DFT results

| crystal | space group | system | method | remark | result |
|---|---|---|---|---|---|
| rhombohedral GaCuAu$_2$Sc$_4$ | R$\bar{3}$m | (11$\bar{2}$0) surface plane, 9.4 Å slab | DFT (PBEsol) | - | density of states N(E) averaged over approximately E$_F$ ± 0.2 eV 0.677 states/eV per atom |
| tetragonal Zn$_2$Co$_5$Mn | I4/mmm | - | DFT (PBEsol) | - | volume 11 Å^3/atom |
| orthorhombic Al$_3$GaBAs$_5$ | Imm2 | (010) surface plane, 7.7 Å slab | HSEsol | - | ionization potential 5.4 eV |
| HfTe3 | P21/m | - | BEEF-vdW | - | volume 30 Å^3/atom |
| tetragonal Ga$_7$PdY$_2$ | P$\bar{4}$m2 | neutral gallium antisite on the yttrium site ($\mathrm{Ga_{Y}}$), 30-atom host supercell | hybrid DFT (HSE06) | - | density of states N(E) averaged over approximately E$_F$ ± 0.4 eV 0.248 states/eV per atom |
| CaLaS2 | P4/mmm | (110) surface, 11.5 Å film | DFT (PBEsol) | - | E$_{vac}$ − E$_F$ 2.1 eV |
| monoclinic TaSe$_3$ | P2$_1$/m | substitutional magnesium on the tantalum site ($\mathrm{Mg_{Ta}}$) (site 2 of 2), substitution level 1/8 | r2SCAN+rVV10 | - | density of states N(E) averaged over approximately E$_F$ ± 0.4 eV 0.245 states/eV per atom |
| monoclinic Ga$_8$N$_3$P$_3$Sb$_2$ | Pm | neutral gallium vacancy ($\mathrm{V_{Ga}}$) (site 2 of 8), 32-atom host supercell | DFT (PBEsol) | - | density of states N(E) averaged over approximately E$_F$ ± 0.4 eV 0.139 states/eV per atom |
| HfZrB4 | P6/mmm | (11-20) surface, 6.3 Å film | WC | - | density of states N(E) averaged over approximately E$_F$ ± 0.2 eV 0.408 states/eV per atom |
| 2H-TaSe$_2$ | P6$_3$/mmc | substitutional tellurium on the tantalum site ($\mathrm{Te_{Ta}}$), substitution level 1/8 | r2SCAN+D3(BJ) | - | substitution energy 4.1 eV |
| tetragonal IrNdSi$_3$ | I4mm | (100) surface plane, 6.3 Å slab | DFT (PBEsol) | - | E$_{vac}$ − E$_F$ 4.2 eV |
| tetragonal Rh$_8$W | I4/mmm | - | r2SCAN+D3(BJ) | - | volume 14 Å^3/atom |
| Ga3Bi | P63/mmc | (0001) surface, 11.5 Å film | r2SCAN-L | - | E$_{vac}$ − E$_F$ 4.1 eV |
| Ba2ThAg2Se5 | No. 12 | - | HSE03 | - | theoretical lowest direct bandgap 1.922 eV |
| B2 CuPd | - | substitutional lutetium on the palladium site ($\mathrm{Lu_{Pd}}$), substitution level 1/16 | DFT (r2SCAN) | - | substitution energy -1.9 eV |
| Ca2ZnGa6 | C2/m | neutral Ga interstitial, 36-atom cell, from the pure elements | DFT (r2SCAN) | doubtful: two programs disagree under PBEsol | formation energy E$_f$ 1.0 eV |
| MgLa2Ge2 | P4/mbm | neutral La interstitial, 30-atom cell, from the pure elements | MS2 | doubtful: it includes the strain energy of another functional's geometry | formation energy E$_f$ 2.3 eV |
| tetragonal Rb$_2$TeO$_2$F$_4$ | I4/m | (101) surface plane, 20.4 Å slab | r2SCAN+D4 | - | ionization potential 6.6 eV |
| tetragonal Al$_2$Ni$_2$Y | I4/mmm | (100) surface plane, 7.9 Å slab | DFT (r2SCAN) | - | average nearest-neighbor distance 2.469 angstrom; vertical distance between the film's topmost and bottommost nuclei 5.933 angstrom; shortest nearest-neighbor distance 2.257 angstrom |
| rhombohedral Sc$_2$CF$_2$ | R$\bar{3}$m | atomically thin sheet, 1 monolayer | vdW-DF2 | - | ionization potential 5.3 eV |
| orthorhombic Cu$_5$RuTi$_6$ | Cmm2 | - | PET-MAD-S 1.6 (machine-learned potential) | - | softest optical mode frequency at q = 0 (negative if unstable) 38.13 cm-1 |
| orthorhombic ordered Cd$_{0.5}$Zn$_{0.5}$S | Pmn2$_1$ | (100) surface plane, 3.9 Å slab | PET-OMat-S+D3(BJ) (machine-learned potential) | - | surface energy per unit area 0.5 J m⁻² |
| MgAgAs-type PtTiGe | - | substitutional molybdenum on the titanium site ($\mathrm{Mo_{Ti}}$), substitution level 1/8 | hybrid DFT (HSE06) | doubtful | theoretical widest band gap in the vicinity of the Fermi level 0.662 eV |
| triclinic Sn$_6$InCuAu$_4$ | P1 | neutral tin vacancy ($\mathrm{V_{Sn}}$) (next to 3 Au and 1 Cu), 24-atom cell, chemical potentials of the pure elements | DFT (PBEsol) | doubtful | formation energy E$_f$ 0.5 eV |